First-principles data

formula; symmetry; case; method; result
Cd3Se2Te; P3m1, no. 156; -; DFT (PBEsol); volume 30 A^3/atom
SrCoNi4As3; Cmcm; -; DFT (PBE); heat of formation -0.5 eV per atom
8H-SiC; -; +3% biaxial strain in the (0001) plane, other dimensions held; PET-MAD-S 1.6 (machine-learned potential); "E_strained − E_unstrained 30.74 meV per atom; avg. in-plane stress (+ = tension) 14.99 GPa"
HfZrWC; P-6m2, no. 187; -; DFT (PBEsol); DOS near EF (about ±0.2 eV) 0.885 states/eV per atom